Simulation summary

r2SCAN predicts that a Zn atom (bonded to 4 O; 3.91 Å from the defect) at an O vacancy holding two H (charge 0; as two H on metals; the missing O was bonded to 1 Ga and 3 Zn; nearest metals Zn at 1.7 Å, Zn at 1.9 Å, Zn at 2.5 Å, Ga at 3.1 Å and In at 3.4 Å) in amorphous InGaZnO4 (remark: such values missed their lab check; a learned potential made the glass) has a ⁶⁷Zn NQCC (C_Q) of -12.5 MHz and a η (EFG) of 0.85.